Neutral Ag in an interstitial position in rock-salt AsIn (cell size N_atoms = 32) was studied in HISS (remark: doubtful), where its density of states within about 0.4 eV of the Fermi level equals 0.379 states/eV per atom.
Co3FePt4 [I4/mmm] was studied in r2SCAN, where its density of states within about 0.4 eV of the Fermi level equals 0.670 states/eV per atom, its spin polarisation near the Fermi level equals -57.26 % and its largest spin moment on one atom equals 3.299 μB.